Simulation summary

Within PBEsol, the band of the Si-O stretch of OH bonded to Si (mixed with the motion of the slab's own bonds; 3 modes per cell) at the reacting site after the step O-HfCl3* + HCOOH → O-HfCl2(O2CH)* + HCl (earlier: HfCl4 binds at O-H and loses Cl as HCl) on α-cristobalite SiO2(101) surface with 4.9 single silanol groups per nm² (1.6 nm² cell) (remark: another conformer than in r2SCAN+rVV10; the product may have lower forms) is found to have a mean length of the stretching bonds of 1.628 Å.